Cl on O's site next to F on O's site in monoclinic ZrO2 (P21/c) (charge +1, spin 1/2, on the O site with 3 Zr at a mean 2.09 Å and the O site with 3 Zr at a mean 2.09 Å, about C1 symmetry, nucleus: Zr with 5 O at 2.11 to 2.21 Å, 1 F at 2.30 Å and 1 Cl at 2.45 Å, with the most spin) was studied in DD-PBE0 on HSE06 geometries (remark: not checked against measurements), where its quadrupole coupling eQVzz/h of ⁹¹Zr equals -45.2 MHz.